Simulation summary

* isolated slab with 8 metal-atom layers built from bulk ferroelectric Pca21 HfO2 in the (011) orientation, c as the polar axis, unpassivated: r2SCAN+rVV10 (remark: not checked against measurements; it may have no barrier to the lower form; only metastable) average bond length d_avg of O coordinated to 2 metal atoms at the surface with negative polarization charge 2.00 Å, average Bader charge of 2-fold cation-coordinated oxygen at the negatively polarized surface -1.25 e, average bond length d_avg of O coordinated to 3 metal atoms at the surface with negative polarization charge 2.10 Å, average Bader charge of 3-fold cation-coordinated oxygen at the negatively polarized surface -1.30 e
* isolated slab with 8 metal-atom layers built from bulk ferroelectric Pca21 ZrO2 in the (011) orientation, polar c axis, -1.5% in-plane biaxial strain, unpassivated: r2SCAN+rVV10 (remark: not checked against measurements; it may have no barrier to the lower form; only metastable) average metal–oxygen bond distance for O bonded to 2 cations at the positively poled surface 2.01 Å, mean Bader charge qB of μ_2-O at the surface on the positive side of the polarization -1.27 e, average metal–oxygen bond distance for O bonded to 3 cations at the positively poled surface 2.15 Å, mean Bader charge qB of μ_3-O at the surface on the positive side of the polarization -1.34 e
* unsupported (011) nanosheet comprising 8 cationic layers of m-Hf0.5Zr0.5O2 (P21/c), Hf and Zr ordered on alternate planes, 1 peroxide-forming O added to each side of the 38 Å² slab cell: r2SCAN+rVV10 (remark: not checked against measurements) ⟨M–O⟩ bond length of 2-coordinated O at the lower-vacuum-level termination 1.97 Å, average Bader charge QB of oxygen with 2 neighbouring cations at the face where the vacuum level is lower -1.20 e, ⟨M–O⟩ bond length of 3-coordinated O at the lower-vacuum-level termination 2.10 Å, average Bader charge QB of oxygen with 3 neighbouring cations at the face where the vacuum level is lower -1.31 e, mean bond length of peroxide O bound to 1 cation (at the face with the lower vacuum level) 2.05 Å, mean Bader charge of peroxide O bound to 1 cation (at the face with the lower vacuum level) -0.61 e